DFT results

| formula | case | method | net unpaired spin on all aluminum atoms combined [electrons] | net unpaired spin on all oxygen atoms combined [electrons] | net unpaired spin on all rhodium atoms combined [electrons] |
|---|---|---|---|---|---|
| corundum (aluminum oxide) | rhodium at an interstitial site (Rhᵢ), charge state 0, total spin 1/2, approximate point group C1 | HSE06 | -0.02 | 0.21 | 0.81 |